First-principles data

Mg2SiO4 in Fddd, (001) surface, 8.1 Å film; DFT (PBEsol); electron affinity (EA) 3.52 eV
ordered Hf0.8Zr0.2S2 in C2/m, no. 12, atomically thin sheet, 2 layers; r2SCAN+D3(BJ); electron affinity (EA) 5.18 eV
dipotassium ditelluride(11-20) slab in P6_3/mmc, no. 194, 5.6 Å film; DFT (PBEsol); electron affinity (EA) 2.08 eV
ordered Mg0.25Zn0.75O(100) slab in I4/mmm, no. 139, 10.6 Å film; r2SCAN+D4; electron affinity (EA) 3.18 eV
BiGaTeO6 in P312, (11-20) surface, 10.4 Å film; hybrid DFT (HSE06); electron affinity (EA) 4.25 eV
CuYS2(001) slab in P2_12_12_1, no. 19, 18.5 Å film; HISS; electron affinity (EA) 4.09 eV
ordered Hf0.4Zr0.6Se2 in C2/m, no. 12, atomically thin sheet, 1 layer; r2SCAN+D3(BJ)-ATM; electron affinity (EA) 5.08 eV
silicon(010) slab in C2/m, no. 12, 7.7 Å film, hydrogen-capped; rVV10; electron affinity (EA) 3.29 eV
DyVO4 in I41/amd, (110) surface, 5.0 Å film; HSEsol; electron affinity (EA) 4.03 eV
PbCdBr2I2 in C2/m, sheet, 1 layer; N12; electron affinity (EA) 3.56 eV
ordered Mg0.2Cd0.2Hg0.6Te(010) slab in Imm2, no. 44, 9.2 Å film; hybrid DFT (HSE06); electron affinity (EA) 3.96 eV
cerium(III) sulfide, (001) thin film, about 8 Å thick, with Se for the outermost S; DFT (r2SCAN); electron affinity (EA) 3.80 eV